Relaxed structures from a DFT study of these cases:
- an O vacancy with added S near the interface of amorphous Al2O3 on β-Ga2O3(-201)
- an O vacancy near the interface of amorphous Al2O3 on β-Ga2O3(-201)

They can include metastable forms and reference structures, such as a clean host or a free molecule. Learned potentials proposed many of the starting structures, and made any amorphous part.

A periodic cell (Al48Ga60O161S), relaxed in HSE06:
270
Lattice="10.5862 0 0 0.3246 10.5813 0 0 0 25.3893" pbc="T T T"
Al 0.454 9.948 0.025
Ga 5.967 8.689 0.122
Ga 3.67 6.665 0.219
Ga 9.868 2.255 0.349
Ga 7.821 0.151 0.413
Ga 1.674 4.242 0.441
O 3.362 4.863 0.822
O 5.441 6.947 0.778
O 7.599 9.086 1.034
O 0.974 2.677 1.082
O 0.389 5.524 1.069
O 4.76 9.958 1.108
O 9.586 0.471 1.173
O 3.875 1.914 1.245
O 6.197 4.025 1.17
O 8.385 6.139 1.163
O 6.647 1.438 1.27
O 2.606 7.695 1.293
O 10.48 8.497 1.313
O 1.84 10.432 1.319
O 8.797 3.388 1.403
Ga 6.441 5.889 2.014
Ga 4.329 3.766 2.08
Ga 2.066 1.605 2.228
Ga 1.029 7.194 2.244
Ga 8.682 8.03 2.179
Ga 3.208 9.282 2.16
Ga 5.06 0.796 2.417
Ga 7.259 2.902 2.483
Ga 9.366 4.95 2.468
Ga 10.835 10.112 2.623
O 4.923 5.316 3.119
O 7.107 7.365 3.143
O 2.749 3.217 3.154
O 3.306 0.388 3.297
O 5.494 2.526 3.336
O 9.883 6.717 3.257
O 7.659 4.638 3.359
O 2.06 6.033 3.427
O 4.277 8.19 3.418
O 1.474 8.835 3.408
O 9.247 9.454 3.445
O 0.613 1.082 3.477
O 6.445 10.257 3.511
O 8.316 1.769 3.6
O 10.508 3.931 3.562
Ga 3.771 6.499 3.948
Ga 5.977 8.537 4.006
Ga 7.784 0.104 4.148
Ga 9.999 2.267 4.143
Ga 1.644 4.361 4.059
Ga 9.748 6.875 5.127
Ga 3.185 0.514 5.152
Ga 5.37 2.64 5.192
Ga 7.554 4.761 5.205
Ga 1.372 8.949 5.246
O 4.883 0.953 5.712
O 7.065 3.077 5.746
O 9.257 5.202 5.721
O 0.841 7.274 5.734
O 3.057 9.426 5.745
O 4.218 3.829 5.946
O 1.486 4.479 5.925
O 6.405 5.95 5.95
O 3.659 6.597 5.857
O 8.604 8.046 5.949
O 5.855 8.701 5.891
O 7.679 0.251 5.989
O 2.053 1.703 5.963
O 9.865 2.383 5.991
O 10.787 10.16 5.982
Ga 4.841 5.376 6.933
Ga 1.89 6.227 6.947
Ga 7.044 7.484 6.948
Ga 4.087 8.346 6.933
Ga 0.494 1.128 6.98
Ga 8.097 2.018 7.006
Ga 2.666 3.243 6.962
Ga 10.281 4.136 6.978
Ga 9.224 9.585 6.976
Ga 6.244 10.474 6.965
O 2.513 7.776 7.946
O 9.304 0.772 7.998
O 6.53 1.44 7.988
O 0.905 2.896 7.988
O 8.718 3.568 7.995
O 3.09 5.016 7.976
O 0.336 5.657 7.988
O 5.263 7.12 7.964
O 7.447 9.224 7.981
O 4.702 9.887 7.97
O 1.532 0.056 8.213
O 3.702 2.178 8.197
O 5.879 4.313 8.204
O 8.074 6.419 8.207
O 10.264 8.523 8.209
Ga 3.226 0.497 8.76
Ga 5.383 2.636 8.765
Ga 7.565 4.754 8.78
Ga 9.769 6.849 8.772
Ga 1.372 8.956 8.77
Ga 0.78 3.021 9.847
Ga 2.961 5.131 9.839
Ga 5.152 7.246 9.825
Ga 7.341 9.349 9.841
Ga 9.192 0.889 9.856
O 0.299 1.339 10.397
O 2.475 3.454 10.397
O 4.652 5.577 10.403
O 6.844 7.671 10.398
O 9.026 9.792 10.406
O 3.109 0.616 10.624
O 8.029 2.089 10.618
O 5.26 2.739 10.623
O 10.202 4.215 10.615
O 7.466 4.871 10.65
O 9.672 6.991 10.633
O 3.992 8.418 10.616
O 1.251 9.078 10.63
O 6.176 10.544 10.61
O 1.821 6.315 10.661
Ga 1.335 0.267 11.638
Ga 6.465 1.502 11.616
Ga 8.656 3.628 11.626
Ga 5.667 4.519 11.647
Ga 4.628 9.959 11.621
Ga 3.51 2.385 11.658
Ga 0.249 5.743 11.651
Ga 7.872 6.628 11.666
Ga 2.445 7.851 11.659
Ga 10.078 8.729 11.663
O 1.958 1.802 12.633
O 4.113 3.937 12.648
O 8.511 8.164 12.645
O 10.679 10.291 12.617
O 4.707 1.141 12.716
O 6.837 3.258 12.656
O 9.12 5.472 12.713
O 6.311 6.04 12.676
O 2.87 9.584 12.668
O 7.505 0.444 12.84
O 9.69 2.571 12.827
O 0.697 7.541 12.778
O 5.673 8.883 12.822
O 1.263 4.654 12.852
O 3.455 6.81 12.945
Ga 9.198 0.898 13.383
Ga 0.792 2.983 13.424
Ga 2.939 5.118 13.45
Ga 7.353 9.342 13.406
Ga 5.155 7.242 13.462
Al 6.557 3.332 14.403
Al 2.821 9.658 14.437
Al 4.649 1.127 14.521
Al 9.168 5.771 14.491
Al 0.639 7.647 14.594
O 6.246 1.704 15.013
O 4.457 10.088 14.953
O 0.215 6.014 15.111
O 1.324 0.138 15.169
O 9.114 0.906 15.222
O 0.789 2.759 15.244
O 5.506 4.546 15.182
O 2.798 4.957 15.246
O 2.237 8.165 15.174
O 7.248 9.497 15.239
S 8.463 3.887 15.277
O 7.97 6.799 15.29
O 5.33 7.35 15.306
O 3.544 2.25 15.37
O 10.021 8.7 15.369
Al 6.427 6.04 15.897
Al 1.935 1.587 15.992
Al 7.325 0.597 16.118
Al 4.017 3.87 16.128
Al 5.583 9.013 16.182
Al 10.492 10.247 16.207
Al 9.85 2.542 16.364
Al 8.468 8.293 16.445
Al 1.393 5.138 16.482
Al 2.39 8.245 16.982
O 5.67 0.084 17.085
O 0.148 1.224 17.184
O 10.645 4.055 17.248
O 8.779 10.064 17.197
O 7.989 1.987 17.276
O 3.981 9.002 17.281
O 6.826 5.287 17.422
O 1.529 6.743 17.369
O 6.761 8.079 17.35
O 2.741 4.223 17.459
O 1.061 9.347 17.481
O 2.638 0.952 17.553
O 5.119 3.453 17.666
O 9.317 7.149 17.689
Al 4.138 0.092 17.953
Al 6.969 3.348 18.097
Al 1.14 0.303 18.309
Al 8.155 5.954 18.335
Al 0.33 7.428 18.678
Al 7.816 0.629 18.775
Al 3.886 4.12 18.753
Al 10.233 4.125 18.943
O 8.475 4.254 18.887
Al 6.65 8.303 19.116
O 6.603 1.943 19.257
O 10.707 5.756 19.569
O 2.128 7.898 19.645
O 4.36 0.441 19.696
O 4.218 5.568 19.69
O 7.492 6.822 19.722
O 4.944 8.356 19.73
O 7.566 9.678 19.671
O 9.157 0.699 19.882
O 0.45 2.889 19.9
O 10.312 8.586 19.919
O 1.184 0.152 19.983
O 3.49 2.952 20.021
Al 3.638 7.18 20.128
Al 5.195 2.07 20.329
Al 1.937 3.082 20.834
Al 9.057 9.635 20.834
Al 4.409 9.712 20.821
Al 10.534 1.279 20.903
Al 1.231 9.082 20.871
O 5.8 3.727 21.022
Al 0.328 5.832 21.312
Al 5.039 5.311 21.376
Al 7.994 6.513 21.392
O 1.668 4.674 21.682
O 9.238 5.243 21.834
O 4.103 6.876 21.817
O 2.915 9.421 21.792
O 8.645 8.051 21.913
O 10.594 10.247 21.919
O 5.377 1.483 22.019
O 1.577 1.831 21.963
O 0.901 7.336 22.01
O 6.421 6.255 22.087
O 5.543 9.33 22.104
O 9.493 2.216 22.248
O 8.139 10.556 22.323
Al 6.16 0.08 22.762
Al 5.601 3.149 22.795
O 4.291 4.435 22.81
Al 5.492 7.656 22.833
Al 8.886 3.741 22.906
Al 9.26 0.65 23.208
Al 2.643 4.769 23.184
O 7.193 3.708 23.514
Al 3.106 9.416 23.574
Al 1.733 1.724 23.684
Al 0.973 7.382 23.742
Al 8.624 8.313 23.656
O 6.921 7.98 23.994
O 3.052 0.539 24.115
O 2.048 3.414 24.155
O 2.187 6.144 24.222
O 9.858 7.055 24.237
O 4.271 8.166 24.201
O 1.526 8.958 24.273
O 0.234 1.031 24.363
O 5.273 2.43 24.436
O 9.746 4.163 24.411
O 9.411 9.736 24.403
O 6.201 10.508 24.516
O 8.257 1.675 24.686
Al 4.49 0.98 25.153
Al 6.827 2.885 25.163
Al 9.577 5.672 25.294

A periodic cell (Al48Ga60O162), relaxed in r2SCAN:
270
Lattice="10.5862 0 0 0.3246 10.5813 0 0 0 25.3893" pbc="T T T"
Al 0.472 9.932 0.016
Ga 5.986 8.667 0.14
Ga 3.706 6.645 0.235
Ga 9.896 2.249 0.311
Ga 7.833 0.141 0.388
Ga 1.72 4.216 0.454
O 3.407 4.844 0.815
O 5.471 6.931 0.796
O 7.643 9.062 1.006
O 9.606 0.465 1.139
O 0.998 2.647 1.055
O 6.217 4.02 1.149
O 0.421 5.49 1.058
O 8.408 6.117 1.142
O 4.791 9.953 1.086
O 6.682 1.441 1.236
O 3.908 1.907 1.223
O 8.807 3.394 1.341
O 2.626 7.696 1.267
O 10.509 8.492 1.286
O 1.869 10.429 1.287
Ga 6.484 5.873 2.023
Ga 4.369 3.757 2.078
Ga 2.099 1.595 2.209
Ga 1.06 7.194 2.238
Ga 8.718 8.024 2.173
Ga 3.228 9.277 2.161
Ga 5.083 0.794 2.414
Ga 7.291 2.9 2.468
Ga 9.398 4.953 2.468
Ga 10.863 10.117 2.606
O 2.775 3.212 3.127
O 4.961 5.305 3.124
O 7.149 7.363 3.137
O 9.917 6.726 3.232
O 3.334 0.384 3.276
O 5.523 2.525 3.309
O 7.685 4.641 3.329
O 2.099 6.029 3.391
O 4.316 8.186 3.386
O 1.514 8.841 3.382
O 9.282 9.454 3.425
O 0.649 1.078 3.454
O 10.546 3.921 3.517
O 6.486 10.251 3.47
O 8.36 1.764 3.552
Ga 3.805 6.5 3.938
Ga 1.677 4.362 4.042
Ga 6.011 8.536 4
Ga 7.817 0.107 4.129
Ga 10.036 2.265 4.127
Ga 3.205 0.547 5.137
Ga 9.762 6.916 5.111
Ga 5.383 2.677 5.17
Ga 7.565 4.803 5.184
Ga 1.395 8.985 5.228
O 4.912 0.981 5.674
O 7.089 3.106 5.692
O 9.281 5.23 5.668
O 0.867 7.303 5.689
O 3.086 9.454 5.715
O 3.672 6.636 5.832
O 2.063 1.752 5.903
O 4.219 3.878 5.884
O 1.497 4.516 5.893
O 6.41 6.015 5.878
O 8.612 8.103 5.893
O 5.872 8.744 5.87
O 10.805 10.209 5.928
O 7.7 0.291 5.959
O 9.888 2.42 5.958
Ga 2.677 3.286 6.93
Ga 4.853 5.427 6.892
Ga 1.904 6.268 6.923
Ga 7.064 7.53 6.924
Ga 4.109 8.387 6.924
Ga 6.269 10.515 6.947
Ga 0.52 1.168 6.955
Ga 8.12 2.059 6.967
Ga 10.301 4.177 6.954
Ga 9.248 9.627 6.951
O 8.733 3.61 7.939
O 3.105 5.052 7.944
O 0.352 5.704 7.944
O 5.29 7.16 7.94
O 2.534 7.813 7.916
O 4.729 9.927 7.948
O 9.336 0.817 7.953
O 6.553 1.489 7.951
O 0.94 2.93 7.952
O 7.473 9.266 7.954
O 3.72 2.213 8.136
O 5.903 4.369 8.105
O 8.109 6.462 8.136
O 10.298 8.564 8.146
O 1.569 0.094 8.172
Ga 3.258 0.54 8.74
Ga 5.396 2.708 8.694
Ga 7.586 4.804 8.726
Ga 1.396 8.997 8.747
Ga 9.791 6.897 8.752
Ga 9.215 0.973 9.808
Ga 0.828 3.073 9.822
Ga 2.952 5.199 9.812
Ga 5.185 7.295 9.814
Ga 7.361 9.387 9.824
O 0.337 1.383 10.353
O 2.53 3.506 10.392
O 4.639 5.639 10.392
O 6.872 7.715 10.397
O 9.043 9.876 10.357
O 5.844 0.02 10.547
O 5.273 2.861 10.525
O 10.245 4.273 10.506
O 3.98 8.469 10.545
O 3.154 0.676 10.608
O 8.076 2.184 10.564
O 7.427 4.936 10.554
O 1.802 6.379 10.611
O 9.69 7.109 10.58
O 1.264 9.143 10.592
Ga 6.487 1.592 11.49
Ga 5.761 4.622 11.547
Ga 1.352 0.331 11.6
Ga 3.552 2.426 11.635
Ga 8.677 3.779 11.63
Ga 0.209 5.789 11.642
Ga 2.437 7.89 11.621
Ga 10.07 8.784 11.602
Ga 4.632 9.976 11.554
Ga 7.917 6.676 11.755
O 9.121 5.433 12.52
O 1.971 1.876 12.605
O 6.864 3.324 12.589
O 8.501 8.277 12.632
O 2.861 9.66 12.61
O 10.699 10.339 12.585
O 7.502 0.527 12.747
O 4.862 1.489 12.702
O 6.307 6.115 12.676
O 0.666 7.587 12.723
O 9.704 2.684 12.817
O 4.252 3.968 12.772
O 1.354 4.742 12.816
O 5.636 8.972 12.784
O 3.469 6.89 12.913
Ga 9.195 0.993 13.206
Ga 7.303 9.46 13.344
Ga 0.816 3.092 13.381
Ga 3 5.212 13.46
Ga 5.171 7.319 13.521
Al 5.614 2.928 13.788
Al 2.696 9.765 14.365
Al 0.47 7.68 14.501
O 6.15 1.654 14.989
O 4.31 10.01 14.978
O 1.213 0.272 15.125
O 9.067 1.056 15.066
O 5.582 4.237 15.102
O 2.042 8.301 15.125
O 0.692 2.958 15.206
O 0.397 6.085 15.239
O 7.205 9.6 15.201
O 2.951 5.025 15.268
O 5.309 7.375 15.307
O 9.888 8.776 15.338
Al 4.641 0.947 15.502
O 8.607 4.236 15.496
O 8.077 6.71 15.487
O 3.463 2.267 15.572
Al 7.003 5.239 15.59
Al 7.438 0.766 15.909
Al 1.701 1.714 16.094
Al 9.57 2.771 16.091
Al 9.505 5.696 16.066
Al 10.476 10.368 16.069
Al 4.085 3.894 16.175
Al 8.23 8.412 16.246
Al 5.341 8.888 16.243
Al 1.584 5.28 16.478
Al 2.185 8.411 16.916
O 5.21 0.215 17.024
O 10.587 1.462 17.032
O 7.959 2.194 17.044
O 8.669 10.233 17.125
O 10.572 4.407 17.176
O 6.907 5.111 17.372
O 1.576 6.844 17.436
O 6.723 8.296 17.405
O 3.786 8.986 17.376
O 0.864 9.511 17.445
O 2.752 4.291 17.505
O 2.348 1.009 17.657
O 5.12 3.415 17.726
O 9.377 6.815 17.651
Al 3.774 0.073 18.085
Al 6.983 3.315 18.078
Al 0.654 0.475 18.421
Al 8.06 5.872 18.43
Al 7.962 0.584 18.713
Al 3.905 4.128 18.783
Al 0.404 7.309 18.776
Al 10.28 4.133 18.915
O 8.509 4.216 18.992
O 6.725 1.851 19.207
Al 6.668 8.387 19.152
O 9.547 0.796 19.456
O 0.22 5.698 19.639
O 4.351 0.445 19.737
O 4.286 5.579 19.686
O 7.492 6.864 19.746
O 2.117 7.839 19.733
O 7.722 9.696 19.704
O 0.569 2.889 19.818
O 4.961 8.392 19.756
O 10.303 8.511 19.926
O 1.291 0.082 19.987
O 3.558 2.953 20.048
Al 3.675 7.18 20.124
Al 5.277 2.036 20.279
Al 2.002 3.075 20.83
Al 0.049 1.256 20.898
Al 1.28 9.061 20.864
Al 9.077 9.446 20.942
Al 4.407 9.725 20.876
O 5.88 3.706 20.974
Al 5.08 5.285 21.36
Al 0.379 5.786 21.374
Al 8.014 6.457 21.416
O 1.718 4.638 21.719
O 9.269 5.21 21.843
O 4.136 6.854 21.821
O 2.931 9.4 21.842
O 10.57 10.228 21.842
O 5.439 1.463 21.985
O 1.598 1.816 21.953
O 8.658 7.984 21.985
O 6.448 6.216 22.102
O 0.895 7.313 22.054
O 5.589 9.303 22.11
O 9.51 2.175 22.158
O 8.172 10.549 22.253
Al 6.204 0.062 22.75
Al 5.655 3.119 22.767
O 4.344 4.394 22.778
Al 5.509 7.625 22.849
Al 8.921 3.694 22.873
Al 9.27 0.632 23.187
Al 2.709 4.739 23.206
O 7.237 3.695 23.493
Al 3.124 9.389 23.616
Al 1.777 1.702 23.684
Al 8.645 8.223 23.75
Al 1.002 7.344 23.782
O 6.932 7.927 24.019
O 3.093 0.519 24.112
O 2.118 3.379 24.165
O 2.234 6.117 24.23
O 4.3 8.147 24.215
O 0.258 1.002 24.311
O 9.887 6.987 24.269
O 1.537 8.935 24.28
O 5.315 2.407 24.407
O 9.81 4.09 24.375
O 9.434 9.701 24.363
O 6.261 10.49 24.505
O 8.288 1.645 24.626
Al 4.535 0.965 25.148
Al 6.859 2.879 25.157
Al 9.6 5.584 25.298
